Calculated properties

formula	space group	theory	remark	result	experiment
AgRu3O12	R3c	DFT (r2SCAN)	has imaginary modes; may be too low, without LO-TO splitting	max. phonon frequency 971 1/cm	-
Al2WO6	P4_2/mnm	DFT (r2SCAN)	-	max. phonon frequency 905 1/cm; average phonon wavenumber 451 1/cm; θD (from mean phonon frequency) 864 K; maximum phonon gap width Δω_max 11 1/cm; ZPVE 83.8 meV/atom; specific heat at constant volume at 298 K 0.456 J/g·K	-
CsMnI3	P6_3/mmc	r2SCAN+U+rVV10	-	max. phonon frequency 183 1/cm; average phonon wavenumber 75 1/cm; θD (from mean phonon frequency) 144 K; maximum phonon gap width Δω_max 0 1/cm; ZPVE 14.0 meV/atom; specific heat at constant volume at 298 K 0.216 J/g·K	-
AuInO2	R-3m	DFT (r2SCAN)	may be too low, without LO-TO splitting	max. phonon frequency 672 1/cm	-
Ca2MoO5	C2	DFT (r2SCAN)	-	max. phonon frequency 891 1/cm; highest LO phonon frequency at Γ 869 1/cm; average phonon wavenumber 358 1/cm; θD (from mean phonon frequency) 686 K; maximum phonon gap width Δω_max 56 1/cm; ZPVE 66.5 meV/atom	-
SrAu2Al2	P4/nmm	DFT (r2SCAN)	-	max. phonon frequency 282 1/cm; average phonon wavenumber 147 1/cm; θD (from mean phonon frequency) 281 K; maximum phonon gap width Δω_max 95 1/cm; ZPVE 27.3 meV/atom; specific heat at constant volume at 298 K 0.221 J/g·K	-
Nb3Ni3C	Fd-3m	DFT (r2SCAN)	-	max. phonon frequency 676 1/cm; average phonon wavenumber 235 1/cm; θD (from mean phonon frequency) 450 K; maximum phonon gap width Δω_max 304 1/cm; ZPVE 43.6 meV/atom; specific heat at constant volume at 298 K 0.328 J/g·K	-
DyPdPb	P-62m	DFT (r2SCAN)	-	max. phonon frequency 163 1/cm; average phonon wavenumber 94 1/cm; θD (from mean phonon frequency) 181 K; maximum phonon gap width Δω_max 0 1/cm; ZPVE 17.5 meV/atom; specific heat at constant volume at 298 K 0.154 J/g·K	-
BaMg2F6	P4/mmm	DFT (r2SCAN)	-	max. phonon frequency 702 1/cm; highest LO phonon frequency at Γ 700 1/cm; average phonon wavenumber 269 1/cm; θD (from mean phonon frequency) 517 K; maximum phonon gap width Δω_max 108 1/cm; ZPVE 50.1 meV/atom	-
CuAu-ordered Ga0.5Al0.5As	-	DFT (r2SCAN)	-	max. phonon frequency 394 1/cm; highest LO phonon frequency at Γ 394 1/cm; average phonon wavenumber 211 1/cm; θD (from mean phonon frequency) 405 K; maximum phonon gap width Δω_max 56 1/cm; ZPVE 39.2 meV/atom	-
Sr2Pt3O9	I23	DFT (r2SCAN)	may be too low, without LO-TO splitting	max. phonon frequency 669 1/cm	-
SrMg2MoN4	Pmn2_1	DFT (r2SCAN)	-	max. phonon frequency 905 1/cm; highest LO phonon frequency at Γ 905 1/cm; average phonon wavenumber 383 1/cm; θD (from mean phonon frequency) 735 K; maximum phonon gap width Δω_max 119 1/cm; ZPVE 71.3 meV/atom	-
Sr2CdWO6	P2_1/c	DFT (r2SCAN)	-	max. phonon frequency 816 1/cm; average phonon wavenumber 303 1/cm; θD (from mean phonon frequency) 580 K; maximum phonon gap width Δω_max 83 1/cm; ZPVE 56.3 meV/atom; specific heat at constant volume at 298 K 0.357 J/g·K	-
AgRuO3	R-3	DFT (r2SCAN)	-	max. phonon frequency 625 1/cm; average phonon wavenumber 315 1/cm; θD (from mean phonon frequency) 604 K; maximum phonon gap width Δω_max 65 1/cm; ZPVE 58.6 meV/atom; specific heat at constant volume at 298 K 0.387 J/g·K	-
Ba(SCN)Cl	P2_1/m	DFT (r2SCAN)	-	max. phonon frequency 2147 1/cm; highest LO phonon frequency at Γ 2146 1/cm; average phonon wavenumber 348 1/cm; θD (from mean phonon frequency) 668 K; maximum phonon gap width Δω_max 1304 1/cm; ZPVE 64.8 meV/atom	-
Ba3Y2F12	P4/mbm	DFT (r2SCAN)	-	max. phonon frequency 478 1/cm; highest LO phonon frequency at Γ 470 1/cm; average phonon wavenumber 221 1/cm; θD (from mean phonon frequency) 424 K; maximum phonon gap width Δω_max 0 1/cm; ZPVE 41.1 meV/atom	-
Cs2KRh(CN)6	P2_1/c	DFT (r2SCAN)	-	max. phonon frequency 2222 1/cm; average phonon wavenumber 484 1/cm; θD (from mean phonon frequency) 928 K; maximum phonon gap width Δω_max 1634 1/cm; ZPVE 90.0 meV/atom; specific heat at constant volume at 298 K 0.533 J/g·K	-
MnPO3F·2H2O	P-1	r2SCAN+U+rVV10	-	max. phonon frequency 3677 1/cm; highest LO phonon frequency at Γ 3677 1/cm; average phonon wavenumber 847 1/cm; θD (from mean phonon frequency) 1625 K; maximum phonon gap width Δω_max 1641 1/cm; ZPVE 157.6 meV/atom	-
CoIn3	P42/mnm	DFT (r2SCAN)	-	max. phonon frequency 245 1/cm; average phonon wavenumber 127 1/cm; θD (from mean phonon frequency) 243 K; maximum phonon gap width Δω_max 0 1/cm; ZPVE 23.6 meV/atom; specific heat at constant volume at 298 K 0.238 J/g·K	-
NaCu3F7	C2/c	DFT (r2SCAN)	-	max. phonon frequency 608 1/cm; highest LO phonon frequency at Γ 608 1/cm; average phonon wavenumber 258 1/cm; θD (from mean phonon frequency) 495 K; maximum phonon gap width Δω_max 0 1/cm; ZPVE 47.9 meV/atom	-
TiRhAs	Pnma	DFT (r2SCAN)	may be too low, without LO-TO splitting	max. phonon frequency 309 1/cm	-
BaPt(AsO4)2	P-3	DFT (r2SCAN)	-	max. phonon frequency 895 1/cm; highest LO phonon frequency at Γ 895 1/cm; average phonon wavenumber 389 1/cm; θD (from mean phonon frequency) 747 K; maximum phonon gap width Δω_max 198 1/cm; ZPVE 72.4 meV/atom	-
GaPSe3S	P1	r2SCAN+rVV10	-	max. phonon frequency 535 1/cm; highest LO phonon frequency at Γ 530 1/cm; average phonon wavenumber 205 1/cm; θD (from mean phonon frequency) 394 K; maximum phonon gap width Δω_max 71 1/cm; ZPVE 38.2 meV/atom	-
zinc-blende CdS	F-43m	DFT (r2SCAN)	-	max. phonon frequency 296 1/cm; highest LO phonon frequency at Γ 293 1/cm; average phonon wavenumber 173 1/cm; θD (from mean phonon frequency) 332 K; maximum phonon gap width Δω_max 81 1/cm; ZPVE 32.1 meV/atom	zone-centre LO phonon = 305 cm⁻¹ (zincblende, approximate); CdS (wurtzite, P63mc): Debye temperature = 219.32 K (from elastic constants)
CuSnO(AsO4)	C2/c	DFT (r2SCAN)	has imaginary modes; may be too low, without LO-TO splitting	max. phonon frequency 878 1/cm	-
FeSbO4	Cmmm	r2SCAN+U	-	max. phonon frequency 790 1/cm; highest LO phonon frequency at Γ 765 1/cm; average phonon wavenumber 392 1/cm; θD (from mean phonon frequency) 753 K; maximum phonon gap width Δω_max 0 1/cm; ZPVE 73.0 meV/atom	-
MgO	Ibam	DFT (r2SCAN)	-	max. phonon frequency 727 1/cm; highest LO phonon frequency at Γ 727 1/cm; average phonon wavenumber 406 1/cm; θD (from mean phonon frequency) 779 K; maximum phonon gap width Δω_max 0 1/cm; ZPVE 75.5 meV/atom	MgO (cubic, Fm-3m): zone-centre LO phonon = 718 cm⁻¹ (298 K); MgO (periclase, Fm-3m): Debye temperature = 940 K (approximate value)
Ba3Fe2TeO9	P6_3mc	r2SCAN+U	-	max. phonon frequency 742 1/cm; average phonon wavenumber 306 1/cm; θD (from mean phonon frequency) 587 K; maximum phonon gap width Δω_max 37 1/cm; ZPVE 56.9 meV/atom; specific heat at constant volume at 298 K 0.381 J/g·K	-
ordered NiGe0.75Si0.25	P2_1/m	DFT (r2SCAN)	-	max. phonon frequency 380 1/cm; average phonon wavenumber 203 1/cm; θD (from mean phonon frequency) 390 K; maximum phonon gap width Δω_max 16 1/cm; ZPVE 37.8 meV/atom; specific heat at constant volume at 298 K 0.380 J/g·K	-
X1-Ho2SiO5	-	DFT (r2SCAN)	-	max. phonon frequency 1080 1/cm; highest LO phonon frequency at Γ 1073 1/cm; average phonon wavenumber 405 1/cm; θD (from mean phonon frequency) 777 K; maximum phonon gap width Δω_max 237 1/cm; ZPVE 75.3 meV/atom	-
γ-Na2MoO4	-	DFT (r2SCAN)	-	max. phonon frequency 922 1/cm; average phonon wavenumber 327 1/cm; θD (from mean phonon frequency) 627 K; maximum phonon gap width Δω_max 429 1/cm; ZPVE 60.8 meV/atom; specific heat at constant volume at 298 K 0.669 J/g·K	-
La(CN2)Cl	P2_1/m	DFT (r2SCAN)	-	max. phonon frequency 2179 1/cm; highest LO phonon frequency at Γ 2177 1/cm; average phonon wavenumber 458 1/cm; θD (from mean phonon frequency) 878 K; maximum phonon gap width Δω_max 715 1/cm; ZPVE 85.1 meV/atom	-